Simulation summary

When tetragonal La₂AgAl₇ intermetallic (P-4m2, tetragonal) is calculated with r²SCAN, the wavelength of the reflectance dip is 470 nm and the reflectance at the dip minimum is 57 %.

When tetragonal MnRh₆Cu intermetallic (P4/mmm, tetragonal) is calculated with r²SCAN, the Mn–Rh nearest-neighbor distance is 2.67 Å, the Rh–Cu nearest-neighbor distance is 2.67 Å and the shortest Rh–Rh distance is 2.67 Å.

We ran r2SCAN+rVV10 on KLaHgBr6 (P-31c) and found that its mean Bader atomic volume of potassium is 22.2 Å³, its mean Bader atomic volume of lanthanum is 21.8 Å³, its mean Bader atomic volume of mercury is 21.1 Å³ and its mean Bader atomic volume of bromine is 42.2 Å³.

We ran r2SCAN+rVV10 on monoclinic NaUO₃Cl (P2₁/m, monoclinic) and found that its electron mass parallel to the b-axis is 3.3 mₑ.

When Pb(SCN)2 (C2/c) is calculated with r2SCAN+rVV10, the N 2p orbital occupancy per atom is 3.7, the occupied N 2p band center relative to the valence band maximum is -3.69 eV, the S 3p orbital occupancy per atom is 4.2 and the occupied S 3p band center relative to the valence band maximum is -2.50 eV.

We ran r²SCAN on hexagonal HfTiP₂ (hafnium titanium phosphide) (P-6m2, hexagonal) and found that its reflectivity at 450 nm is 42 %, its reflectivity at 550 nm is 50 %, its reflectivity at 633 nm is 53 % and its reflectivity at 650 nm is 53 %.

When monoclinic Na₂LaTmTe₄ (sodium lanthanum thulium telluride) (P2/m, monoclinic) is calculated with HSE06 (remark: 4f levels left out), the calculated band gap is 1.90 eV.

We ran r²SCAN on monoclinic Ta₆W₃Ru intermetallic (P2₁/m, monoclinic) and found that its (ρλ)_max (worst transport axis) is 13.5 ×10⁻¹⁶ Ω m².